DFT results

* Ta2W2CN3 in P3m1: MACE-MPA-0 (machine-learned potential) ΔHf -0.51 eV per atom
* MgZnF4 in Cmmm, #65: LDA+U conduction-band effective mass 0.50 mₑ
* claudetite (As2O3), ultrathin sheet, 1 layer: PBE+D3(BJ) ΔHf -1.16 eV per atom
* BaIn4 in I4/mmm, #139, (100) surface plane, 9.9 Å film: r2SCAN density of electronic states g(E) within roughly 0.2 eV on either side of the Fermi level 0.481 states/eV per atom
* LaLu3Te12, ultrathin sheet: PBE ΔHf -0.87 eV per atom
* rock-salt LaTe in Fm-3m, #225, (110) surface plane, 11.3 Å film: SevenNet-l3i5 (machine-learned potential) surface energy per unit area 0.56 J m⁻²
* NbW2ReS8 in Pmm2, #25: r2SCAN density of electronic states g(E) within roughly 0.4 eV on either side of the Fermi level 0.334 states/eV per atom
* Li3Mg2 in C2/m, (001) surface, 8.9 Å film: PBE surface energy per unit area 0.70 J m⁻²
* Ba2TiNbO6 in P4/mmm, Sr substituting for Ba, 1 in 6: PBEsol density of electronic states g(E) within roughly 0.4 eV on either side of the Fermi level 0.205 states/eV per atom
* Ga2TeSe in Cm, #8: PBE+D3(BJ) atomic volume 26.3 Å³/atom
* Li2SiGeO5 in Cc, #9: LDA theoretical density 3.107 g/cm^3, average nearest-neighbor distance 1.699 Å, unit cell dimension a 5.806 Å, b lattice parameter 14.88 Å, c-axis length 4.815 Å, conventional unit-cell parameter β 90.19 deg
* Nb2WMoSe8 in Pmm2, #25, neutral W(i) defect, 24-atom cell: rev-vdW-DF2 density of electronic states g(E) within roughly 0.4 eV on either side of the Fermi level 0.407 states/eV per atom
* TaNbP2 in Pc, #7, (010) surface plane, 9.4 Å film: PBEsol average nearest-neighbor distance 2.460 Å, separation of the film's two opposite outermost atomic planes 8.402 Å, shortest interatomic distance 2.362 Å
* GeSiO4 in P21/c, #14, (010) surface plane, 8.7 Å film: HSE06@PBE EA 5.21 eV
* Sb2Ge3O9 in P63/m, #176, ultrathin sheet, 2 layers: r2SCAN+rVV10 EA 2.00 eV
* Ga3InN4 in Cm, #8, (010) surface plane, 8.3 Å film: HSE06@PBE EA 4.29 eV
* In3P2As in Pmm2, neutral In vacancy (site 1 of 4), 24-atom cell: HSE06 (remark: doubtful: the moment doesn't fit the electron count, so bands are partly filled on this k-mesh) calculated energy separation between the highest filled and lowest empty states 0.000 eV, total spin magnetic moment of the cell 1.5 μB, largest local spin magnetic moment μ_spin 0.268 μB
* Li5CuO2S in P4/mmm, #123, neutral S(Cu) defect, 36-atom cell: AM05 total spin magnetic moment of the cell 1 μB, largest local spin magnetic moment μ_spin 0.503 μB
* In4AsN3 in Pm-3m: PBE (remark: doubtful: it includes the strain energy of another functional's geometry) excess enthalpy over a mechanical mixture of Fm-3m InN and Fm-3m InAs 377.0 meV atom⁻¹
* AlB2N2P in Imm2, #44, (100) surface plane, 4.0 Å film: r2SCAN (remark: doubtful: it includes the strain energy of another functional's geometry) surface energy per unit area 1.12 J m⁻²
* 1T-TiS2, neutral V(Ti) defect, under +3% of biaxial strain in the (0001) plane, 27-atom cell: PBE+D3(BJ) density of electronic states g(E) within roughly 0.4 eV on either side of the Fermi level 0.406 states/eV per atom
* CsSi in Cmcm, #63: SCAN (remark: doubtful: it includes the strain energy of another functional's geometry) ΔHf 0.04 eV per atom
* rhombohedral Sb2Se3, ultrathin sheet, 1 layer: PBE+D3(BJ) ΔHf -0.20 eV per atom
* InGa3Te2Se2 in P3m1, #156, neutral In(i) defect, 32-atom cell, from the pure elements: PBE+D4 (remark: doubtful: it includes the strain energy of another functional's geometry) energy of formation 1.53 eV
* Li2GaAlO4 in C2/m, #12, (010) surface plane, 5.8 Å film: LDA calculated lowest direct band-gap energy E_dir 3.092 eV
* zinc-blende AlN: mBJ calculated maximum bandgap in the neighbourhood of the Fermi energy 4.815 eV, calculated energy separation between the highest filled and lowest empty states 4.815 eV [experimental value: band gap = 5.34 eV (zinc blende, indirect)]
* Fe3Co2 in Fmmm, #69, (010) surface plane, 5.9 Å film: r2SCAN magnetization M 2.42 Bohr magnetons per atom
* K2NaN9 in C2/m: LDA calculated Eg 4.04 eV
* Cd3SSeTe in Imm2, #44: PBE ΔHf -0.55 eV per atom
* GaCl2 in Pnna, #52, (001) surface plane, 14.2 Å film: PBEsol valence band maximum below the vacuum level 7.00 eV
* Sc3In2N5 in Immm, #71, (010) surface plane, 4.5 Å film: rev-vdW-DF2 (remark: doubtful: it includes the strain energy of another functional's geometry) surface energy per unit area 1.19 J m⁻²
* zinc-blende GaAs in F-43m, #216, (110) surface plane, 12.1 Å film: PBEsol average nearest-neighbor distance 2.450 Å, separation of the film's two opposite outermost atomic planes 10.56 Å, shortest interatomic distance 2.435 Å